Calculated properties

- Bi diffusion along the coincidence interface of Cu(111) with N-terminated WC-type TaN(0001), matched at 4:3 surface cells, rotated by 30°, TaN strained by -0.6% and -0.6%: GGA-PBEsol (remark: the same calculation in r2SCAN missed its lab check; an idealized interface) relative energy of substitutional Bi, referenced to the most stable Bi state there 0.15 eV, energy of substitutional Bi paired with an Cu-site vacancy, relative to the lowest-energy Bi state there 0.00 eV